1. SrCaAuAl [Amm2], (110) surface, 10.9 Å film: r²SCAN+D3(BJ)+SOC E$_{vac}$ − E$_{F}$ 3.1 eV
2. Pb2Sn2Te3Se [Cm]: evGW0@r²SCAN calculated E$_{g}$ 0.5 eV
3. trigonal dicesium cerium hexachloride [P$\bar{3}$m1, trigonal], (0001)-oriented surface, 6.0 Å film: N12-SX CBM depth below vacuum 3.7 eV
4. orthorhombic Hf$_{3}$SiC [Cmcm, orthorhombic], neutral vacant carbon site (Vac$_\text{C}$), 30-atom cell: r2SCAN meta-GGA mean radial displacement of the defect's first coordination shell (positive outward) 0.046 Å, largest atomic shift in the host crystal 0.103 Å
5. rhombohedral Fe$_{5}$Mn$_{3}$ [R$\bar{3}$m, rhombohedral]: PET-OMat-S (machine-learned potential) (remark: not the ground state) lowest Γ-point phonon frequency excluding acoustic modes (imaginary reported as negative) 55.11 cm^-1
6. rhombohedral Pt$_{2}$Nb$_{3}$Ta$_{3}$ [R32, rhombohedral], (10$\bar{1}$0)-oriented surface, 6.3 Å film: DFT (PBEsol) E$_{vac}$ − E$_{F}$ 4.1 eV
7. Cs2KMoF6 [Fm-3m], neutral Cs vacancy, 30-atom cell, from the pure elements: r2SCAN meta-GGA formation enthalpy 3.0 eV
8. orthorhombic Rh$_{5}$Sr$_{2}$Ge$_{4}$ [Fmmm, orthorhombic], neutral vacant germanium site (Vac$_\text{Ge}$), 33-atom cell, from the pure elements: MACE-MPA-0 (machine-learned potential) formation enthalpy 2.2 eV
9. orthorhombic Gd$_{2}$NCl$_{3}$ [Pbcn, orthorhombic], neutral vacant chlorine site (Vac$_\text{Cl}$) (4-fold site), 24-atom cell, from the pure elements: r2SCAN meta-GGA (remark: doubtful: it includes the strain energy of another functional's geometry) formation enthalpy 4.7 eV
10. In6GaBi2 [C2/m], (100) surface, 9.2 Å film: r2SCAN meta-GGA γ$_{surf}$ 0.3 J m⁻²
11. tetragonal In$_{4}$Mg$_{9}$ [I4/m, tetragonal], neutral magnesium-on-indium antisite (Mg$_\text{In}$), 39-atom cell, Mg-rich: HSE06 hybrid DFT (remark: doubtful: it includes the strain energy of another functional's geometry) formation enthalpy 0.0 eV
12. tetragonal Sc$_{4}$GeS$_{3}$ [I4/mmm, tetragonal], (100)-oriented surface, 5.2 Å film: r2SCAN meta-GGA average nearest-neighbor distance 2.596 Å, slab thickness between the outermost nuclei 3.343 Å, separation of the closest pair of atoms 2.562 Å